{"formula": "aniline adsorbed on GaAs(100)-(2×2), ending in As dimers with one H each", "case": "molecular adsorption, coverage 0.78 nm⁻²", "xc": "r²SCAN+rVV10", "net QTAIM charge of the adsorbate [e]": -0.01, "ΔE_vac on adsorption [eV]": -0.12}
{"formula": "reaction Ni(iPr-dad)2* → Ni(CH3CH(CH3)NCHCHNC(CH3)CH3)(iPr-dad)* + H* on Al/Ni-terminated NiAl(110) precovered with 1.8 CH3CH(CH2)CH3 per nm²", "case": "1.64 nm² cell, iPr-dad: 1,4-diisopropyl-1,4-diazabutadiene", "xc": "harmonic transition-state theory on RPBE//rev-vdW-DF2", "remark": "any barrier to entering the layer is left out; may be too fast, as any rise to the separated fragments isn't counted", "log10 γ (reaction probability per gas-phase collision with the surface, no blocking by the layer, 300 °C)": -24.7}
{"formula": "CH3CH(CH3)OH* → CH3CH(CH3)O* + H* on Cp-precovered Mo(110) (2.3 Cp/nm²)", "case": "A = 1.75 nm²", "xc": "harmonic transition-state theory on RPBE//rev-vdW-DF2", "remark": "may be too fast, as any rise to the separated fragments isn't counted; the reactant is unbound in this method, so this means little", "log10(k_1/s⁻¹), forward step, T = 200 °C": 11.6, "log10(k_1/s⁻¹), forward step, T = 300 °C": 11.9, "log10(k_1/s⁻¹), forward step, T = 400 °C": 12.0}
{"formula": "bare m-HfO2(001) with adsorbed GeH4", "case": "coverage 0.95 per nm², reacted: split into GeH3 (on O) and H (on Hf), 1 Ge-H bond opened", "xc": "r²SCAN+rVV10", "remark": "not checked against measurements; the surface is metastable, as it has a lower form; other products may be lower", "adsorption energy with surface reaction, referenced to the gas-phase molecule (exothermic negative) [eV]": -1.04}
{"formula": "2H-MoS2", "case": "Cl-C pair (ClS–CS), 2H polytype, at the measured lattice, charge +1, atom: Mo with 1 C at 2.01 Å, 4 S at 2.40 to 2.41 Å and 1 Cl at 2.52 Å, 2.0 Å from the defect", "xc": "PBEsol ΔSCF on r²SCAN geometries", "remark": "such values missed their lab check, which had only other elements", "Mo 3d BE shift vs. pristine crystal [eV]": 0.34}
{"formula": "P on Si's site near the interface of SiO2 on Si0.75Ge0.25(001) strained to Si", "case": "1.1 Å deep in the a-SiO2 layer measured from interface 1, bonded to 4 O", "xc": "HSE06 hybrid DFT", "remark": "one site in one model; a metastable level; this method missed its lab check", "Fermi level position above the Si0.75Ge0.25 VBM where the stable charge state changes between 0 and -1 [eV]": 0.10, "E_C − E_t (0/-1, Si0.75Ge0.25) [eV]": 0.82, "(0/-1) charge transition level above the a-SiO2 VBM [eV]": 3.91, "trap depth below the conduction band of amorphous SiO2, 0/-1 transition [eV]": 3.56}
{"formula": "bare hexagonal La2O3(0001)", "case": "I atom (in H2ISi; bonded to Si, and to La of the surface) of reacted SiH2I2 (split into H2ISi (on La and O) and I (on La)), coverage 0.83 per nm²", "xc": "PBEsol ΔSCF on r²SCAN+rVV10 geometries", "remark": "not checked against measurements; other products may be lower; a little less sure, as it converged slowly", "I 3d5/2 core-level shift (CLS) from the line of I bound to Si in gas-phase SiH2I2 [eV]": -1.54}
{"formula": "amorphous InGaZnO4 of low density (5.24 g/cm³)", "case": "O atom (bonded to 2 In and 1 Ga; 3.42 Å from the defect) at an O vacancy with one H 3.7 Å away (charge -1; as H on metal; the missing O was bonded to 1 In and 2 Zn; the metals nearest to the vacant site are In at 1.7 Å, Zn at 1.8 Å, Zn at 1.9 Å, Zn at 2.5 Å and Zn at 3.2 Å)", "xc": "r2SCAN meta-GGA", "remark": "not checked against measurements; a learned potential made the glass; metals trap two of the electrons, and in HSE06 such forms are almost never as stable as charge +1; without the cell's charged background, about 0.2 eV higher per unit of positive charge; with the core hole its sign may differ", "initial-state O 1s core-level binding energy shift relative to the O average in the defect-free film [eV]": -0.47, "O 1s binding energy shift without final-state effects, relative to the same atom in the absence of the defect [eV]": -0.32}
{"formula": "NbB2", "sg": "P6/mmm", "case": "F migration by the interstitial mechanism, in the fastest direction, within the (001) plane, under 1 bar of F2, as if the solution stayed dilute and no compound formed", "xc": "r²SCAN+rVV10 + harmonic transition-state theory on rescaled r²SCAN geometries and vibrations", "remark": "not checked against measurements; the real crystal is probably full of vacancies, unlike this ideal one", "common logarithm of the permeability coefficient in atoms per metre per second at 100 °C": -32.2, "common logarithm of the permeability coefficient in atoms per metre per second at 400 °C": -10.0, "common logarithm of the permeability coefficient in atoms per metre per second at 800 °C": 0.3}
{"formula": "H-passivated Si(100)-2×1 surface made up of H–Si–Si–H dimers", "case": "band of the C-C stretch of CH bonded to two C (mixed with the bend of CH bonded to two C; the 3rd highest in wavenumber of 3 such; one mode per cell) at the reacting site after the step Si-H* + CoCp2 → Si-C5H5* + CoH(C5H5), simulation cell of 1.2 nm²", "xc": "r²SCAN+rVV10", "remark": "not checked against measurements; the product may have lower forms", "infrared band strength per cell for out-of-plane polarisation [km/mol]": 0.1}
{"formula": "Hf2Si2O5N2 in the amorphous state", "case": "reaction Si-N + HBr → Si-Br + H-N of one molecule with one Si-N bond, for one typical Si–N bond of length 1.72 Å, Si bound to 2 O and 2 N, departing N bound to 3 Si, Si–N–Si angles of 109° and 128° to this bond", "xc": "r²SCAN on r²SCAN+rVV10 geometries", "remark": "the same calculation in r2SCAN+rVV10 missed its lab check on reaction energies; a learned potential made the glass; other bonds change too; the search is unsure in glasses with a metal; the molecule splits at another bond first; the attacked bond doesn't fully break", "energy change on reaction, starting from the free gas and the gas-free glass (negative when favoured) [eV]": 1.61}
{"formula": "a-In–Ga–Zn–O with cation ratio In:Ga:Zn = 1:2:1", "case": "Zn atom (bonded to 4 O; 3.87 Å from the defect) at interstitial H (charge -1; as a hydroxyl; nearest metals Ga at 2.2 Å, Zn at 2.4 Å, Zn at 2.5 Å, Ga at 2.5 Å and Zn at 2.6 Å)", "xc": "HSE06 on r²SCAN geometries", "remark": "such values missed their lab check; a learned potential made the glass; metals trap two of the electrons, and in HSE06 such forms are almost never as stable as charge +1; includes a lasting rearrangement of the glass", "⁶⁷Zn NMR quadrupolar coupling parameter C_Q [MHz]": 16.7}
{"formula": "InP (F-43m) with Pb on 3.12% of the In sites (6.1×10²⁰ cm⁻³)", "case": "periodic array of neutral dopants, at the undoped r2SCAN+rVV10 lattice, no spin-orbit coupling", "xc": "TASK on r²SCAN geometries", "remark": "not checked against measurements", "total spin moment per impurity [μB]": 0.97, "local spin moment m_Pb [μB]": 0.16, "magnetic moment on the ligands of Pb [μB]": 0.47}
{"formula": "SiH3SiH2SiH2 adsorbed on Si-terminated C54-TiSi2(111) precovered with 4.4 CH3CH(CH3)O per nm²", "case": "1.36 nm² cell", "xc": "r²SCAN+rVV10//rev-vdW-DF2", "remark": "the same calculation in rev-vdW-DF2 missed its lab check on clean surfaces; the surface itself rearranges; the layer rearranges into a higher form than its reference, and a lower one may exist; the layer has a lower arrangement that the search missed; the search may have missed a lower arrangement of the layer", "energy of formation from SiH4(g) and H2(g) [eV]": 0.67, "change in adsorption energy relative to the clean surface (positive = weaker binding) [eV]": 1.47}
{"formula": "acid hydrolysis of the Si–O bond in the SiO2 cluster model SiF3-OSi(OH)3 by aqueous H3O⁺", "case": "1 additional explicit water molecule(s), etchant 1 mol/L, associative pathway", "xc": "LC-ωPBE-D3(BJ)/SMD//B3LYP-D4", "remark": "this method missed its lab check; the change with temperature is unreliable; a lower path may exist; with so few waters the barrier may be far off", "log10 of the per-bond transition state theory rate in s⁻¹ at 80 °C in 1 M etchant": -3.9, "log10 of the per-bond transition state theory rate in s⁻¹ at 160 °C in 1 M etchant": -2.4}
{"formula": "H-Ge(111) surface with each top Ge atom singly terminated", "case": "etch step (*Ge)GeBr3 + Br2(g) → *GeBr + GeBr4(g) (Br2 breaking the last Ge-Ge back bond), in-plane cell area of 1.25 nm²", "xc": "HSE06-D3(BJ)//r²SCAN+rVV10", "remark": "its k-points omit Γ, so the gap may be too wide", "calculated energy gap E_g of the thin slab with its surface states prior to the reaction [eV]": 1.82, "highest occupied level of the slab relative to the vacuum level before reaction [eV]": -5.46, "pre-reaction lowest unoccupied energy level of the slab with respect to vacuum [eV]": -3.64, "calculated electronic gap of the thin product slab (surface states included, no gas-phase products present) [eV]": 1.82, "E_HOMO − E_vac of the slab (after the step, any gaseous product desorbed) [eV]": -5.16, "lowest unoccupied eigenvalue of the reacted slab, referenced to the vacuum level, with no gas-phase products present [eV]": -3.34}